DFT results

According to PBEsol, PdAg (Fd-3m, #227) has an electronic DOS in a window of about ±0.2 eV centered on the Fermi energy of 0.563 states/eV per atom.